Simulation summary

[PBEsol (partly with r2SCAN force constants) + T-matrix] BN in F-43m, vacancy on B's site, charge -3 (remark: not checked against measurements; the defect's scattering is probably a little low; a charged defect's resonance can depend on the cell's size; a lower structure may have been missed; this charge state may not be the stable one): lowest resonant phonon-scattering frequency (sharp or broad, from the scattering phase shifts) = 18 THz
[PBEsol (partly with r2SCAN force constants) + T-matrix] 4H-carborundum in P63mc, substitutional Cu on the C site (CuC), 4H phase, k-type C position, uncharged defect, 3 unpaired e⁻ (remark: not checked against measurements; leaves out scattering by the defect's spin or reorientation; from a small supercell, whose images affect the defect strongly): lowest resonant phonon-scattering frequency (sharp or broad, from the scattering phase shifts) = 3.8 THz